First-principles data

Task: estimate the r2SCAN + a Boltzmann size-effect model result for hexagonal WC (P-6m2) ((10-11) top surface, current along [-12-10], single crystal with fully diffuse surfaces) (remark: not checked against measurements; its bulk resistivity comes from a calculation that missed its lab check).
Answer: film resistivity ρ at t = 5 nm, T = 295 K 34.8 μΩ cm, film resistivity ρ at t = 10 nm, T = 295 K 24.6 μΩ cm and film resistivity ρ at t = 20 nm, T = 295 K 18.8 μΩ cm

Q: What does ωB97M-V//r2SCAN+rVV10 give for the reaction Si-H* + SiH3Me → Si-SiH2Me* + H2 (SiH3Me = methylsilane) on Si0.5Ge0.5(100)-2×1 surface with one hydrogen atom bonded to each end of every dimer (1.22 nm² supercell) (remark: not checked against measurements; one random arrangement of the alloy; other bonds change too)?
A: The reaction energy from the separated reactants to the adsorbed products is -0.20 eV, the reaction energy from the separated reactants to the separated products is -0.14 eV and the reaction energy for desorption of the gaseous product is 0.06 eV.

Q: What does ωB97X-D3(BJ) give for gaseous RuCpH(CO) (name: carbonyl(cyclopentadienyl)hydridoruthenium)?
A: The Ru Hirshfeld charge is 0.28 e, the Cp ligand charge (Hirshfeld) is -0.04 e, the q_Hirshfeld(terminal H on central Ru) is -0.13 e and the total Hirshfeld charge of the carbon monoxide ligand is -0.11 e.

Task: estimate the DFT-HSE06 result for a pair made of O-site F and an Al vacancy defect in α-Al2O3 (R-3c, #167) (charge 0, spin 1, about C1 symmetry, nucleus: O with 4 Al at 1.86 to 2.07 Å, 2.29 Å from the atom with the most spin).
Answer: ¹⁷O A_iso -17.2 MHz, anisotropic part b of the ¹⁷O hyperfine interaction (A∥ = a_iso + 2b) -12.3 MHz, e²qQ/h for ¹⁷O 3.42 MHz, EFG asymmetry parameter η 0.73, ∫(ρ↑ − ρ↓) dV over the atom's Voronoi cell 0.141 electrons and PAW-sphere s spin population of the atom 0.005 electrons

Q: What does r2SCAN+rVV10//rev-vdW-DF2 give for MoOCl4* + SiI3* -> MoOCl3* + SiClI3* on Si-terminated Mo3Si (110) (remark: this method puts whole depositions too far uphill)?
A: The ΔE_rxn (species adsorbed separately) is -0.24 eV.

Task: estimate the DFT-r2SCAN result for a Ga atom (bonded to 4 O; 3.62 Å from the defect) at an O vacancy (charge +2; the missing O was bonded to 1 In and 2 Ga; nearest metals In at 2.2 Å, Ga at 2.7 Å, Ga at 2.8 Å, In at 3.3 Å and Ga at 3.5 Å) in amorphous In-Ga-Zn oxide (In:Ga:Zn = 1:4:1) (remark: such values missed their lab check; a learned potential made the glass).
Answer: ⁷¹Ga C_Q 14.3 MHz and EFG asymmetry parameter η 0.80

Q: What does r2SCAN + Landauer transport give for interstitial N at the Σ5(310)[001] STGB in CsCl-type NiAl (1.29 solute atoms/nm²) (remark: this method missed its lab check on pure metals' clean boundaries)?
A: The segregation-induced change in GB specific resistance is 0.147 fΩ m², the RA is 0.721 fΩ m², the mean reflection coefficient for electrons is 41.9 % and the G/A (Landauer) is 0.5813 ×10¹⁵ S/m².

Q: What does RPBE//r2SCAN+rVV10 give for the reaction GaCH3(g) → GaCH3* (adsorption of a growth species) on H-covered InN(0001)-2×2 with N adatoms (1.30 nm² cell) (remark: not checked against measurements; a bond of the slab itself opens)?
A: The E_ads (negative for exothermic adsorption) is -1.75 eV.

Task: estimate the LAK on r2SCAN geometries result for an O atom (bonded to 2 In and 2 Zn at 1.92 to 2.27 Å) in amorphous phase of In-Ga-Zn-O with 4:2:3 cation stoichiometry (melt-quench model no. 4, without defects) (remark: such values missed their lab check; a learned potential made the glass; the sign means little, as η is near 1).
Answer: ¹⁷O C_Q 2.43 MHz

Task: estimate the ωB97M-V/SMD//B3LYP-D4 result for the second reaction intermediate for cleavage of the Si–N bond in Si(NHSiH3)F2-NHSiH3 (silicon nitride cluster model) by HF2⁻ in aqueous solution (3 further explicit waters, etchant at 1 mol/L, associative path; at this point: adduct).
Answer: Wiberg bond index of the Si–N bond to the leaving group 0.80, q_IAO(central Si) 1.94 e and IAO charge on the leaving N -1.18 e

Q: What does CCSD(T)//PBE0-D3(BJ) give for the gas-phase reaction GeCl3I → GeCl3 + I?
A: The BDE_298 is 250.4 kJ/mol.

Task: estimate the r2SCAN+rVV10 result for a free-standing (010) slab of monoclinic (P21/c) HfO2 with 6 cation layers (after adsorption of 1 HCl per 26 Å² on each of the two surfaces) (remark: not checked against measurements).
Answer: avg. cation Bader charge, cation layer no. 1 from surface, avg. of both faces 2.60 e, avg. cation Bader charge, cation layer no. 2 from surface, avg. of both faces 2.65 e and avg. cation Bader charge, cation layer no. 3 from surface, avg. of both faces 2.65 e

Task: estimate the PBEsol on r2SCAN geometries result for Cu migration by the vacancy mechanism in Zr (P63/mmc) (on Zr's site, paired with a vacancy of Zr) (remark: the same calculation in r2SCAN missed its lab check on differences between solutes).
Answer: Ea for diffusion, equilibrium cv 2.97 eV and extrinsic diffusion activation energy (fixed vacancy concentration) 0.80 eV

Task: estimate the harmonic transition-state theory on rev-vdW-DF2 result for Al–ligand bond cleavage in Al(CH3CH(CH2)CH3)2* yielding Al(CH3CH(CH2)CH3)* and CH3CH(CH2)CH3* on the Al/Sc-terminated Al3Sc(111) slab (remark: this method missed its lab check on barriers).
Answer: log10 of the forward rate coefficient in s⁻¹ at 200 °C 4.5, log10 of the forward rate coefficient in s⁻¹ at 300 °C 6.0, log10 of the forward rate coefficient in s⁻¹ at 400 °C 7.0 and log10 kb (s⁻¹ per site, unit coverages) at 300 °C 6.8

Task: estimate the r2SCAN ΔSCF result for a pair made of a substitutional C atom and a substitutional Sb atom in diamond-cubic Ge (at the measured lattice, charge +1, atom: Sb with 1 C at 2.27 Å and 3 Ge at 2.67 Å, part of the defect) (remark: such values missed their lab check, which had only other elements; one k-point can split like atoms by about 0.3 eV).
Answer: Sb 3d core-level binding energy shift relative to substitutional Sb on the Ge site in charge state +1 0.27 eV, initial-state contribution to the Sb 3d core-level shift relative to substitutional Sb on the Ge site in charge state +1 0.29 eV and final-state relaxation contribution to the Sb 3d BE shift (reference: Sb on the Ge sublattice at charge +1) -0.02 eV

Task: estimate the DD-PBE0 result for substitutional N at the O site in low-density amorphous InGaZnO4 (ρ = 5.24 g/cm³) (O site, first coordination shell in the undefected structure: 2 Ga (1.81, 1.85 Å) + 1 Zn (2.01 Å)) (remark: a learned potential made the glass; not checked against measurements, and a related check on crystals missed; a single hole may be bound too weakly; one site in one model; may include the glass's own relaxation).
Answer: (0/+1) CTL below the CBM 1.84 eV and (0/+1) CTL above the VBM 1.90 eV